GaAlSb2 in P-4m2, Mo on Al's site, an ordered alloy
functional: HSE06
d_min(Mo–Sb), q = 0: 2.69 Å
off-centre displacement of the Mo atom at charge 0: 0.12 Å
d_min(Mo–Sb), q = -1: 2.71 Å
off-centre displacement of the Mo atom at charge -1: 0.08 Å